First-principles data

| formula | case | theory | remark | absolute electrostatic potential step across it [V] | vertical centre-to-centre distance between the highest and lowest atoms [angstrom] |
|---|---|---|---|---|---|
| an SnS-type monolayer of SiS | lowest form kept from a search in a 2×2 cell, on the polar form's lattice, space group Pc | r²SCAN+rVV10 | not checked against measurements; only roughly relaxed, and may have returned to the polar or another known form | 0.17 | 3.10 |